[r2SCAN] MgHfTaN3 (P6_3mc, no. 186): density = 10.89 g/cm³, energy above competing phases = 35 meV/atom, cohesive energy = 6.62 eV/atom, states at Fermi level = 0.01 per eV per atom
[r2SCAN] BaTaN2 (P4/nmm, no. 129): density = 8.35 g/cm³, energy above competing phases = 151 meV/atom, cohesive energy = 6.07 eV/atom, states at Fermi level = 0.57 per eV per atom
[r2SCAN] AgCuIn2S4 (P2_1, no. 4): density = 4.82 g/cm³, energy above competing phases = 9 meV/atom, cohesive energy = 3.52 eV/atom
[r2SCAN] Y4TaN5 (C2/m): density = 7.47 g/cm³, energy above competing phases = 47 meV/atom, cohesive energy = 6.62 eV/atom, states at Fermi level = 0.20 per eV per atom
[r²SCAN+rVV10] Bi2SnTe4 (R-3m, no. 166): density = 7.29 g/cm³, energy above competing phases = 0 meV/atom, cohesive energy = 2.93 eV/atom; vs lab value: density 7.49 g/cm³ (trigonal, calculated from lattice parameters)
[r2SCAN] LuNb5C6 (C2/m): density = 8.48 g/cm³, energy above competing phases = -8 meV/atom, cohesive energy = 7.51 eV/atom, states at Fermi level = 0.29 per eV per atom
[r²SCAN+rVV10] K2ZrSb2Se6 (C2/m, no. 12): density = 4.49 g/cm³, cohesive energy = 3.72 eV/atom
[r2SCAN] TlCu2Se2 (I4/mmm, no. 139): density = 7.64 g/cm³, energy above competing phases = -41 meV/atom, cohesive energy = 3.30 eV/atom, states at Fermi level = 0.44 per eV per atom
[r²SCAN+rVV10] AuScTe2 (P-3m1, no. 164): density = 8.09 g/cm³, energy above competing phases = 157 meV/atom, cohesive energy = 4.02 eV/atom
[optB86b-vdW] LaAuO (R-3m): density = 9.29 g/cm³
[r²SCAN+rVV10] Mg2Sb3(BF4)4F9 (P3): density = 3.61 g/cm³, energy above competing phases = 35 meV/atom, cohesive energy = 4.74 eV/atom
[r2SCAN] Be2GeSiN4 (Pmn2_1, no. 31): density = 4.16 g/cm³, energy above competing phases = 1 meV/atom, cohesive energy = 5.49 eV/atom
[r²SCAN+U] BeCoCr4O8 (F-43m): density = 4.97 g/cm³, energy above competing phases = 59 meV/atom
[r2SCAN] KHg2AlTe4 (C222_1, no. 20): density = 5.84 g/cm³, energy above competing phases = 45 meV/atom, cohesive energy = 2.34 eV/atom
[r²SCAN+rVV10] Zn2SiS4 (I-4, no. 82): density = 3.46 g/cm³, energy above competing phases = 15 meV/atom, cohesive energy = 3.79 eV/atom
[r²SCAN+rVV10] SrSe2 (I4/mcm, no. 140): density = 4.97 g/cm³, cohesive energy = 4.03 eV/atom
[r2SCAN] antifluorite Be2B (Fm-3m): density = 2.00 g/cm³, energy above competing phases = 106 meV/atom, cohesive energy = 4.54 eV/atom, states at Fermi level = 0.24 per eV per atom; vs lab value: density 1.89 g/cm³ (cubic)
[r2SCAN] ZrNb3O6 (P6_322, no. 182): density = 6.43 g/cm³, energy above competing phases = 139 meV/atom, cohesive energy = 6.92 eV/atom, states at Fermi level = 0.36 per eV per atom
[r2SCAN] Ga2Nb4O13 (C2/m): density = 4.83 g/cm³, energy above competing phases = 10 meV/atom, cohesive energy = 6.27 eV/atom
[r2SCAN] Bi2SnS4 (R-3m, no. 166): density = 5.95 g/cm³, energy above competing phases = 43 meV/atom, cohesive energy = 3.19 eV/atom
[r2SCAN] Al2PS (P4/mmm): density = 2.96 g/cm³, energy above competing phases = 312 meV/atom, cohesive energy = 3.96 eV/atom, states at Fermi level = 0.21 per eV per atom
[r2SCAN] NiV2O6 (C2/m): density = 4.26 g/cm³, energy above competing phases = 19 meV/atom, cohesive energy = 5.67 eV/atom
[r2SCAN] La4Ti3O12 (R-3): density = 6.32 g/cm³, energy above competing phases = 9 meV/atom, cohesive energy = 7.01 eV/atom
[r2SCAN] Heusler Ru2TiAl (Fm-3m): density = 8.30 g/cm³, energy above competing phases = -3 meV/atom, cohesive energy = 6.05 eV/atom, states at Fermi level = 0.88 per eV per atom
[LDA] Ru2GaP (P2_1, no. 4): density = 9.53 g/cm³, energy above competing phases = 35 meV/atom, states at Fermi level = 0.14 per eV per atom
[r2SCAN] CrMnSi4 (P6_222, no. 180): density = 5.23 g/cm³, energy above competing phases = 86 meV/atom, cohesive energy = 4.40 eV/atom, states at Fermi level = 0.20 per eV per atom
[r2SCAN] SrCaOs6Pt2Sb24 (R-3, no. 148): density = 9.20 g/cm³, energy above competing phases = 0 meV/atom, cohesive energy = 4.00 eV/atom
[r2SCAN] GdNi2O4 (Fd-3m, no. 227): density = 6.88 g/cm³, energy above competing phases = 197 meV/atom, cohesive energy = 5.42 eV/atom, states at Fermi level = 0.56 per eV per atom
[vdW-DF-cx] 3R-MoSeS: density = 6.14 g/cm³, energy above competing phases = 4 meV/atom
[r²SCAN+rVV10] SrPb(BO3)2 (R-3, no. 148): density = 5.48 g/cm³, energy above competing phases = 0 meV/atom, cohesive energy = 5.82 eV/atom
[r²SCAN+D4] TaTe (P4/nmm, no. 129): density = 10.64 g/cm³, energy above competing phases = 231 meV/atom, states at Fermi level = 0.66 per eV per atom
[r2SCAN] Zr4O7(O2) (P1, no. 1): density = 5.81 g/cm³, energy above competing phases = 120 meV/atom, cohesive energy = 7.05 eV/atom